Relaxed structures from a DFT study of SiH3N(CH3)2 adsorbed on Si-terminated Mo3Si(110) precovered with 7.4 Br per nm²

They can include metastable forms and reference structures, such as a clean host or a free molecule. Learned potentials proposed many of the starting structures, and made any amorphous part.

A slab (Br10C2H9Mo48NSi25), relaxed in rev-vdW-DF2 with the first 32 atoms held:
95
Lattice="11.9807 0 0 -3.9936 11.2955 0 0 0 27.5" pbc="T T F"
Si 5.99 0 6
Si 9.984 1.412 6
Si 1.997 2.824 6
Si 5.99 4.236 6
Si -1.997 5.648 6
Si 1.997 7.06 6
Si 5.99 8.472 6
Si -1.997 9.884 6
Mo 0.499 0.706 6.865
Mo 3.494 0.706 6.865
Mo -0.499 3.53 6.865
Mo 8.486 3.53 6.865
Mo 4.493 6.354 6.865
Mo 7.488 6.354 6.865
Mo 0.499 9.178 6.865
Mo 3.494 9.178 6.865
Mo 7.987 0.706 7.729
Mo 5.99 2.118 7.729
Mo 3.994 3.53 7.729
Mo 1.997 4.942 7.729
Mo 0 6.354 7.729
Mo -1.997 7.766 7.729
Mo 7.987 9.178 7.729
Mo 5.99 10.589 7.729
Mo 1.498 2.118 8.594
Mo 10.483 2.118 8.594
Mo 6.489 4.942 8.594
Mo 9.485 4.942 8.594
Mo 2.496 7.766 8.594
Mo 5.491 7.766 8.594
Mo -1.498 10.589 8.594
Mo 1.498 10.589 8.594
Si 4.01 1.42 9.438
Si 7.984 2.817 9.422
Si -0.014 4.249 9.421
Si 3.986 5.639 9.441
Si 7.99 7.05 9.442
Si -0.011 8.474 9.43
Si 4.001 9.885 9.43
Si -3.978 11.288 9.437
Mo 9.438 0.612 10.321
Mo 6.549 0.771 10.317
Mo 5.452 3.474 10.333
Mo 2.547 3.591 10.323
Mo 1.427 6.284 10.313
Mo 6.569 9.249 10.331
Mo -1.452 6.479 10.369
Mo -2.556 9.061 10.37
Mo 2.009 0.739 11.103
Mo 0.017 2.13 11.137
Mo 9.981 3.515 11.064
Mo 3.997 7.763 11.074
Mo 1.995 9.171 11.143
Mo -0.003 10.586 11.11
Mo 7.974 4.933 11.153
Mo 5.986 6.339 11.16
Mo 7.587 2.277 12.048
Mo 0.418 4.761 12.026
Mo 4.401 2.013 12.07
Mo 3.595 5.024 12.066
Mo 4.36 10.435 12.091
Mo 7.583 10.79 12.082
Mo 8.317 7.513 12.246
Mo -0.32 8.028 12.238
Si 6.045 0.026 12.703
Si 9.979 1.386 12.684
Si 9.984 5.6 12.662
Si 2.01 7.032 12.668
Si 5.971 8.471 12.672
Si -1.986 9.93 12.669
Si 2.059 2.871 12.849
Si 5.942 4.166 12.867
Br -0.762 4.849 14.507
Br -3.25 10.657 14.535
Br 4.871 0.828 14.593
Br 8.678 2.088 14.587
Br 3.04 6.194 14.592
Br 4.966 9.466 14.607
Br 8.288 7.305 14.757
Br -0.172 8.281 14.758
Br 1.849 2.646 15.139
Br 6.124 4.479 15.14
H 9.04 4.343 16.867
H 10.528 2.378 17.05
H 9.627 5.928 17.424
N -0.98 4.344 17.648
C 9.636 4.851 17.646
H 0.118 6.71 17.586
H 0.147 2.57 17.808
C -0.899 2.905 17.847
H 1.598 4.743 17.764
Si 0.316 5.366 18.198
H 9.125 4.689 18.617
H 10.651 2.591 18.819
H 0.356 5.529 19.691

A slab (Br10C2H9Mo48NSi25), relaxed in rev-vdW-DF2 with the first 32 atoms held:
95
Lattice="11.9807 0 0 -3.9936 11.2955 0 0 0 27.5" pbc="T T F"
Si 5.99 0 6
Si 9.984 1.412 6
Si 1.997 2.824 6
Si 5.99 4.236 6
Si -1.997 5.648 6
Si 1.997 7.06 6
Si 5.99 8.472 6
Si -1.997 9.884 6
Mo 0.499 0.706 6.865
Mo 3.494 0.706 6.865
Mo -0.499 3.53 6.865
Mo 8.486 3.53 6.865
Mo 4.493 6.354 6.865
Mo 7.488 6.354 6.865
Mo 0.499 9.178 6.865
Mo 3.494 9.178 6.865
Mo 7.987 0.706 7.729
Mo 5.99 2.118 7.729
Mo 3.994 3.53 7.729
Mo 1.997 4.942 7.729
Mo 0 6.354 7.729
Mo -1.997 7.766 7.729
Mo 7.987 9.178 7.729
Mo 5.99 10.589 7.729
Mo 1.498 2.118 8.594
Mo 10.483 2.118 8.594
Mo 6.489 4.942 8.594
Mo 9.485 4.942 8.594
Mo 2.496 7.766 8.594
Mo 5.491 7.766 8.594
Mo -1.498 10.589 8.594
Mo 1.498 10.589 8.594
Si 4.009 1.42 9.439
Si 7.984 2.818 9.422
Si -0.014 4.249 9.421
Si 3.986 5.638 9.44
Si 7.989 7.05 9.441
Si -0.01 8.475 9.431
Si 4.002 9.885 9.429
Si -3.978 11.287 9.436
Mo 9.438 0.614 10.322
Mo 6.546 0.771 10.316
Mo 5.45 3.474 10.334
Mo 2.545 3.591 10.324
Mo 1.426 6.283 10.311
Mo 6.569 9.25 10.335
Mo -1.452 6.478 10.369
Mo -2.555 9.061 10.37
Mo 2.008 0.739 11.104
Mo 0.017 2.13 11.136
Mo 9.983 3.517 11.063
Mo 3.994 7.76 11.07
Mo 1.994 9.171 11.144
Mo -0.003 10.587 11.112
Mo 7.975 4.931 11.154
Mo 5.986 6.336 11.157
Mo 7.583 2.276 12.047
Mo 0.421 4.763 12.029
Mo 4.4 2.013 12.072
Mo 3.596 5.025 12.065
Mo 4.359 10.435 12.084
Mo 7.587 10.799 12.082
Mo 8.32 7.509 12.243
Mo -0.321 8.026 12.239
Si 6.047 0.029 12.707
Si 9.98 1.391 12.685
Si 9.983 5.599 12.664
Si 2.008 7.03 12.666
Si 5.969 8.464 12.667
Si -1.987 9.928 12.67
Si 2.058 2.874 12.853
Si 5.941 4.166 12.869
Br -0.763 4.844 14.511
Br -3.255 10.656 14.535
Br 4.87 0.828 14.601
Br 8.692 2.092 14.58
Br 3.053 6.188 14.591
Br 4.98 9.462 14.587
Br 8.271 7.308 14.755
Br -0.187 8.281 14.764
Br 1.842 2.64 15.144
Br 6.127 4.475 15.141
H 2.388 8.427 16.624
H 4.628 7.548 17.088
H 1.993 10.104 17.069
H 7.585 0.788 17.372
C 2.551 9.21 17.384
N 3.972 9.511 17.498
H 5.906 11.265 17.605
C 4.781 8.348 17.834
H 5.85 8.609 17.833
Si 4.485 11.086 18.025
H 2.118 8.846 18.338
H 4.526 7.931 18.829
H 4.413 11.281 19.512

A slab (Br10C2H9Mo48NSi25), relaxed in rev-vdW-DF2 with the first 32 atoms held:
95
Lattice="11.9807 0 0 -3.9936 11.2955 0 0 0 27.5" pbc="T T F"
Si 5.99 0 6
Si 9.984 1.412 6
Si 1.997 2.824 6
Si 5.99 4.236 6
Si -1.997 5.648 6
Si 1.997 7.06 6
Si 5.99 8.472 6
Si -1.997 9.884 6
Mo 0.499 0.706 6.865
Mo 3.494 0.706 6.865
Mo -0.499 3.53 6.865
Mo 8.486 3.53 6.865
Mo 4.493 6.354 6.865
Mo 7.488 6.354 6.865
Mo 0.499 9.178 6.865
Mo 3.494 9.178 6.865
Mo 7.987 0.706 7.729
Mo 5.99 2.118 7.729
Mo 3.994 3.53 7.729
Mo 1.997 4.942 7.729
Mo 0 6.354 7.729
Mo -1.997 7.766 7.729
Mo 7.987 9.178 7.729
Mo 5.99 10.589 7.729
Mo 1.498 2.118 8.594
Mo 10.483 2.118 8.594
Mo 6.489 4.942 8.594
Mo 9.485 4.942 8.594
Mo 2.496 7.766 8.594
Mo 5.491 7.766 8.594
Mo -1.498 10.589 8.594
Mo 1.498 10.589 8.594
Si 4.001 1.427 9.449
Si 7.977 2.822 9.449
Si 0.023 4.241 9.428
Si 4.003 5.634 9.412
Si 7.972 7.069 9.418
Si -0.005 8.469 9.447
Si 3.99 9.874 9.425
Si 7.985 11.281 9.416
Mo 9.411 0.62 10.308
Mo 5.455 3.456 10.345
Mo 2.586 3.574 10.329
Mo 1.449 6.289 10.319
Mo -1.455 6.415 10.323
Mo -2.564 9.095 10.347
Mo 6.496 0.794 10.358
Mo 6.569 9.264 10.361
Mo 2.007 0.684 11.114
Mo -0.009 2.104 11.078
Mo 9.989 3.553 11.09
Mo 5.984 6.351 11.143
Mo 3.959 7.742 11.102
Mo 0.029 10.604 11.106
Mo 8.027 4.972 11.151
Mo 1.996 9.177 11.155
Mo 0.379 4.827 12.037
Mo 4.325 10.43 12.022
Mo 7.558 2.262 12.084
Mo 3.604 5.083 12.105
Mo 8.341 7.573 12.133
Mo -0.392 7.848 12.068
Mo 7.68 10.837 12.176
Mo 4.39 2.049 12.401
Si 10.005 1.429 12.615
Si 1.911 2.783 12.675
Si 5.959 8.464 12.654
Si -1.95 9.873 12.685
Si 6.141 4.314 12.792
Si -1.943 5.642 12.844
Si 1.957 7.015 12.833
Si 5.988 0.009 12.871
H 3.339 5.17 13.891
H 5.103 2.238 13.977
Si 4.085 3.724 14.259
Br 2.889 0.941 14.542
Br 0.719 3.739 14.507
Br -0.841 8.819 14.521
Br 4.799 9.396 14.477
Br 8.88 1.884 14.572
H 5.154 6.509 14.561
Br 7.985 7.794 14.623
N 5.715 4.458 14.729
Br 7.748 11.138 14.692
Br 9.898 5.226 15.138
Br 2.076 7.2 15.158
Br 1.983 10.987 15.183
C 5.475 5.798 15.329
H 6.445 2.575 15.427
H 3.445 3.573 15.589
C 6.415 3.625 15.743
H 6.395 6.152 15.802
H 7.432 4.009 15.892
H 4.677 5.717 16.087
H 5.852 3.685 16.689

A slab (Br10C2H9Mo48NSi25), relaxed in rev-vdW-DF2 with the first 32 atoms held:
95
Lattice="11.9807 0 0 -3.9936 11.2955 0 0 0 27.5" pbc="T T F"
Si 5.99 0 6
Si 9.984 1.412 6
Si 1.997 2.824 6
Si 5.99 4.236 6
Si -1.997 5.648 6
Si 1.997 7.06 6
Si 5.99 8.472 6
Si -1.997 9.884 6
Mo 0.499 0.706 6.865
Mo 3.494 0.706 6.865
Mo -0.499 3.53 6.865
Mo 8.486 3.53 6.865
Mo 4.493 6.354 6.865
Mo 7.488 6.354 6.865
Mo 0.499 9.178 6.865
Mo 3.494 9.178 6.865
Mo 7.987 0.706 7.729
Mo 5.99 2.118 7.729
Mo 3.994 3.53 7.729
Mo 1.997 4.942 7.729
Mo 0 6.354 7.729
Mo -1.997 7.766 7.729
Mo 7.987 9.178 7.729
Mo 5.99 10.589 7.729
Mo 1.498 2.118 8.594
Mo 10.483 2.118 8.594
Mo 6.489 4.942 8.594
Mo 9.485 4.942 8.594
Mo 2.496 7.766 8.594
Mo 5.491 7.766 8.594
Mo -1.498 10.589 8.594
Mo 1.498 10.589 8.594
Si 4.008 1.425 9.438
Si 7.986 2.819 9.438
Si 0.006 4.261 9.419
Si 4.003 5.646 9.408
Si 7.998 7.074 9.448
Si -0.009 8.457 9.448
Si 3.995 9.883 9.419
Si 7.983 11.284 9.397
Mo 9.409 0.631 10.347
Mo 6.506 0.773 10.338
Mo 5.463 3.461 10.328
Mo 2.585 3.597 10.29
Mo 1.439 6.294 10.338
Mo 6.566 9.241 10.329
Mo -1.456 6.437 10.376
Mo -2.537 9.109 10.398
Mo -0.003 2.127 11.035
Mo 2.019 0.716 11.084
Mo 9.989 3.54 11.108
Mo 3.971 7.74 11.089
Mo 0.006 10.587 11.13
Mo 8.006 4.961 11.161
Mo 5.983 6.331 11.161
Mo 1.985 9.165 11.152
Mo 0.379 4.797 12.038
Mo 4.308 10.409 12.013
Mo 7.675 10.798 12.009
Mo 7.566 2.242 12.066
Mo 3.616 5.031 12.097
Mo 8.348 7.629 12.177
Mo -0.388 7.943 12.203
Mo 4.409 2.08 12.257
Si 1.949 2.792 12.627
Si 5.962 8.465 12.641
Si 10.041 1.453 12.684
Si 5.942 0.005 12.84
Si 6.112 4.197 12.808
Si 9.979 5.589 12.83
Si 2.043 7.036 12.805
Si -1.911 10.065 12.836
H 3.311 5.051 13.878
H 4.691 2.006 14.02
Si 4.033 3.606 14.234
Br 11.414 0.408 14.451
Br 8.474 1.866 14.513
Br 0.721 3.731 14.514
H 5.251 6.389 14.5
Br 4.87 9.454 14.475
Br -0.49 7.929 14.662
Br 8.178 8.086 14.683
N 5.661 4.317 14.767
Br -1.537 10.986 14.945
Br 9.664 5.045 15.062
Br 2.491 7.076 15.109
Br 1.869 10.88 15.117
C 5.646 5.715 15.267
H 3.349 3.365 15.531
H 6.675 6.006 15.515
H 6.168 2.409 15.6
C 6.212 3.472 15.862
H 7.244 3.771 16.083
H 5.01 5.785 16.163
H 5.588 3.638 16.756

A slab (Br10C2H9Mo48NSi25), relaxed in rev-vdW-DF2 with the first 32 atoms held:
95
Lattice="11.9807 0 0 -3.9936 11.2955 0 0 0 27.5" pbc="T T F"
Si 5.99 0 6
Si 9.984 1.412 6
Si 1.997 2.824 6
Si 5.99 4.236 6
Si -1.997 5.648 6
Si 1.997 7.06 6
Si 5.99 8.472 6
Si -1.997 9.884 6
Mo 0.499 0.706 6.865
Mo 3.494 0.706 6.865
Mo -0.499 3.53 6.865
Mo 8.486 3.53 6.865
Mo 4.493 6.354 6.865
Mo 7.488 6.354 6.865
Mo 0.499 9.178 6.865
Mo 3.494 9.178 6.865
Mo 7.987 0.706 7.729
Mo 5.99 2.118 7.729
Mo 3.994 3.53 7.729
Mo 1.997 4.942 7.729
Mo 0 6.354 7.729
Mo -1.997 7.766 7.729
Mo 7.987 9.178 7.729
Mo 5.99 10.589 7.729
Mo 1.498 2.118 8.594
Mo 10.483 2.118 8.594
Mo 6.489 4.942 8.594
Mo 9.485 4.942 8.594
Mo 2.496 7.766 8.594
Mo 5.491 7.766 8.594
Mo -1.498 10.589 8.594
Mo 1.498 10.589 8.594
Si 4.01 1.42 9.437
Si 7.984 2.818 9.422
Si -0.014 4.249 9.422
Si 3.987 5.639 9.44
Si 7.99 7.051 9.442
Si -0.01 8.475 9.43
Si 4.002 9.885 9.43
Si -3.978 11.288 9.436
Mo 9.437 0.614 10.323
Mo 6.548 0.771 10.317
Mo 5.451 3.474 10.334
Mo 2.546 3.593 10.323
Mo 1.426 6.284 10.312
Mo 6.568 9.249 10.331
Mo -1.452 6.478 10.369
Mo -2.554 9.06 10.37
Mo 2.01 0.74 11.101
Mo 0.016 2.129 11.137
Mo 9.981 3.515 11.066
Mo 3.997 7.763 11.073
Mo 1.995 9.171 11.143
Mo -0.003 10.586 11.109
Mo 7.974 4.932 11.153
Mo 5.986 6.338 11.158
Mo 7.587 2.277 12.049
Mo 0.42 4.763 12.028
Mo 4.4 2.011 12.07
Mo 3.597 5.027 12.065
Mo 4.36 10.436 12.091
Mo 7.584 10.789 12.078
Mo 8.315 7.512 12.244
Mo -0.319 8.027 12.238
Si 6.043 0.027 12.704
Si 9.981 1.385 12.69
Si 9.98 5.598 12.663
Si 2.008 7.03 12.668
Si 5.97 8.469 12.671
Si -1.987 9.929 12.668
Si 2.059 2.874 12.845
Si 5.941 4.165 12.867
Br -0.769 4.844 14.511
Br -3.239 10.645 14.534
Br 4.864 0.826 14.597
Br 8.681 2.09 14.584
Br 3.051 6.196 14.588
Br 4.974 9.463 14.608
Br 8.277 7.29 14.752
Br -0.179 8.287 14.764
Br 1.843 2.652 15.133
Br 6.122 4.473 15.137
H 5.949 11.284 17.194
H -0.553 1.955 17.253
H -2.895 8.907 17.259
H -1.419 10.864 17.287
H 7.343 9.117 17.554
N -3.497 10.889 17.647
H 1.909 1.158 17.738
C 1.839 0.079 17.934
Si 11.105 0.636 17.869
C 8.342 9.456 17.863
H 8.495 9.174 18.924
H -1.86 11.192 18.987
H 10.739 0.865 19.308
